Simulation summary

| Formula | Symmetry | Theory | Incompressibility [GPa] |
|---|---|---|---|
| Ti2MoC2N | R-3m | DFT-r2SCAN | 310 |
| HfTi2Mo3Si12 | C222 | DFT-r2SCAN | 181 |